substrate-free HfO2 film 6 cation layers thick, cut parallel to the (-111) plane of the monoclinic P21/c crystal, with 2 H2O taken up on each face, doped with 1 Ti for Hf per 44 Å² cell, dopants in the middle layers
functional: one-shot HSE06 on r2SCAN+rVV10 orbitals and geometries
remark: not checked against measurements; sensitive to the arrangement of H; the k-mesh can miss a band edge
ionization potential (IP) at the face with the higher vacuum level: 7.27 eV
ionisation energy on the lower-vacuum-level side: 7.17 eV
χ (face with higher E_vac): 2.20 eV
electron affinity χ at the face with the lower vacuum level: 2.10 eV
calculated Eg (counting any surface states): 5.07 eV

slab model of the orthorhombic Pca21 HfO2 (010) surface (free-standing, 6 cation layers), polar axis c, 2×1 cell, bare, doped with 2 Y for Hf and 1 O vacancy per 53 Å² cell, dopants in the outermost cation layer at the face with the higher vacuum level before doping
functional: one-shot HSE06 on r2SCAN+rVV10 orbitals and geometries
remark: not checked against measurements; the k-mesh can miss a band edge
IP (face with the higher vacuum level prior to doping): 7.12 eV
vacuum level minus VBM at the face whose vacuum level was lower before doping: 8.89 eV
electron affinity at the face with the higher vacuum level before doping: 2.38 eV
EA, face with the lower undoped vacuum level: 4.15 eV
calculated Eg (counting any surface states): 4.74 eV

freestanding (111)-oriented nonpolar Pbcn ZrO2 thin film with a thickness of 3 cation layers, 5.0 x 5.6 x 5.2 Å reference cell for hkl, uncovered surfaces
functional: HSE06 on r2SCAN+rVV10 geometries
remark: not checked against measurements; the Pbcn crystal isn't quite a minimum; it may have no barrier to the lower form; only metastable; the k-mesh can miss a band edge
ionization potential (IP) at the face with the higher vacuum level: 7.84 eV
ionisation energy on the lower-vacuum-level side: 7.34 eV
χ (face with higher E_vac): 2.89 eV
electron affinity χ at the face with the lower vacuum level: 2.40 eV
calculated Eg (counting any surface states): 4.95 eV

slab model of the orthorhombic Pca21 ZrO2 (100) surface (free-standing, 6 cation layers), c is the polar axis, 1×2 cell, bare, 1 Y substituting Zr plus 1 interstitial H atom(s) per 51 Å² cell, in the outermost cation layer
functional: one-shot HSE06 on r2SCAN+rVV10 orbitals and geometries
remark: not checked against measurements; the doped film is only metastable; the k-mesh can miss a band edge
IE (dopant-side face): 7.23 eV
ionisation energy of the far face: 8.35 eV
electron affinity of the surface near the dopants: 2.01 eV
depth of the conduction band minimum below the vacuum level of the far face: 3.13 eV
calculated Eg (counting any surface states): 5.22 eV